According to DD-r2SCANH with spin-orbit coupling, scheelite SrWO4 in I41/a has a DD-r²SCANH E_g(min. direct) − E_g(fundamental) of 0.00 eV.
At the DD-r2SCANH with spin-orbit coupling level, trigonal SnMgI₄ in P3̄m1 shows a DD-r²SCANH E_g(min. direct) − E_g(fundamental) of 0.09 eV.
At the DD-r2SCANH level, NaNd3SiS7 in P63 (remark: 4f levels left out) shows a DD-r²SCANH E_g(min. direct) − E_g(fundamental) of 0.16 eV.
At the DD-r2SCANH level, α-quartz SiO2 in P3121 shows a DD-r²SCANH E_g(min. direct) − E_g(fundamental) of 0.31 eV.
According to DD-r2SCANH with spin-orbit coupling, orthorhombic TaCu₂RbTe₂Se₂ in Ama2 has a DD-r²SCANH E_g(min. direct) − E_g(fundamental) of 0.06 eV.
At the DD-r2SCANH with spin-orbit coupling level, thenardite-type cadmium orthosilicate shows a DD-r²SCANH E_g(min. direct) − E_g(fundamental) of 0.11 eV.
At the DD-r2SCANH with spin-orbit coupling level, Cd2TeSe in R3m shows a DD-r²SCANH E_g(min. direct) − E_g(fundamental) of 0.00 eV.
At the DD-r2SCANH with spin-orbit coupling level, Zn2Pt2W3MoS16 in Cmm2 shows a DD-r²SCANH E_g(min. direct) − E_g(fundamental) of 0.12 eV.
According to DD-r2SCANH with spin-orbit coupling, monoclinic PaAlCd₂O₆ in P2₁/c has a DD-r²SCANH E_g(min. direct) − E_g(fundamental) of 0.45 eV.
At the DD-r2SCANH with spin-orbit coupling level, monoclinic NaCsGeSi₅As₆ in P2₁/m shows a DD-r²SCANH E_g(min. direct) − E_g(fundamental) of 0.02 eV.
According to DD-r2SCANH with spin-orbit coupling, triclinic Nb₄O₁₁ in P1 has a DD-r²SCANH E_g(min. direct) − E_g(fundamental) of 0.16 eV.
At the DD-r2SCANH with spin-orbit coupling level, Ba4Al6O12(O2) in I-42m shows a DD-r²SCANH E_g(min. direct) − E_g(fundamental) of 0.04 eV.
According to DD-r2SCANH with spin-orbit coupling, monoclinic Cd₆Te₅S in Cm has a DD-r²SCANH E_g(min. direct) − E_g(fundamental) of 0.00 eV.
According to DD-r2SCANH with spin-orbit coupling, tetragonal ZnCuRbS₂ in I4̄m2 has a DD-r²SCANH E_g(min. direct) − E_g(fundamental) of 0.00 eV.
According to DD-r2SCANH, monoclinic Al₂MgCaLi₂N₄ in Pc has a DD-r²SCANH E_g(min. direct) − E_g(fundamental) of 0.04 eV.
At the DD-r2SCANH level, monoclinic TiSi₂O₆ in C2/c shows a DD-r²SCANH E_g(min. direct) − E_g(fundamental) of 0.03 eV.
At the DD-r2SCANH with spin-orbit coupling level, rhombohedral La₂SrO₃S in R3m shows a DD-r²SCANH E_g(min. direct) − E_g(fundamental) of 0.35 eV.
At the DD-r2SCANH with spin-orbit coupling level, orthorhombic Sc₂PbO₄ in Pnma shows a DD-r²SCANH E_g(min. direct) − E_g(fundamental) of 0.31 eV.
At the DD-r2SCANH with spin-orbit coupling level, monoclinic Ga₂Hg₃S₆ in P2₁ shows a DD-r²SCANH E_g(min. direct) − E_g(fundamental) of 0.00 eV.
According to DD-r2SCANH, olivine-type beryllium aluminate has a DD-r²SCANH E_g(min. direct) − E_g(fundamental) of 0.00 eV.
According to DD-r2SCANH with spin-orbit coupling, triclinic W₃V₂O₁₄ in P1 has a DD-r²SCANH E_g(min. direct) − E_g(fundamental) of 0.01 eV.
At the DD-r2SCANH with spin-orbit coupling level, orthorhombic CuYBaS₃ in Cmcm shows a DD-r²SCANH E_g(min. direct) − E_g(fundamental) of 0.23 eV.
At the DD-r2SCANH with spin-orbit coupling level, BaAg2SnS4 in I222 shows a DD-r²SCANH E_g(min. direct) − E_g(fundamental) of 0.51 eV.
At the DD-r2SCANH with spin-orbit coupling level, chalcopyrite zinc silicon nitride shows a DD-r²SCANH E_g(min. direct) − E_g(fundamental) of 0.18 eV.
At the DD-r2SCANH with spin-orbit coupling level, orthorhombic cadmium hafnate in Pnma shows a DD-r²SCANH E_g(min. direct) − E_g(fundamental) of 0.00 eV.
According to DD-r2SCANH, Li5AlO4 in Pbca has a DD-r²SCANH E_g(min. direct) − E_g(fundamental) of 0.02 eV.
According to DD-r2SCANH, ScAlO3 perovskite in Pnma has a DD-r²SCANH E_g(min. direct) − E_g(fundamental) of 0.17 eV.
At the DD-r2SCANH with spin-orbit coupling level, hexagonal Ga₂CuCa₂As₃ in P6̄m2 shows a DD-r²SCANH E_g(min. direct) − E_g(fundamental) of 0.00 eV.
At the DD-r2SCANH with spin-orbit coupling level, triclinic W₃Al₂Li₂TeO₁₆ in P1 shows a DD-r²SCANH E_g(min. direct) − E_g(fundamental) of 0.00 eV.
According to DD-r2SCANH with spin-orbit coupling, orthorhombic TaCu₃Se₂S₂ in Cmm2 has a DD-r²SCANH E_g(min. direct) − E_g(fundamental) of 0.54 eV.
According to DD-r2SCANH with spin-orbit coupling, calcite-type InBO3 in R-3c has a DD-r²SCANH E_g(min. direct) − E_g(fundamental) of 0.52 eV.
According to DD-r2SCANH with spin-orbit coupling, CsPaS3 in Pm-3m has a DD-r²SCANH E_g(min. direct) − E_g(fundamental) of 0.00 eV.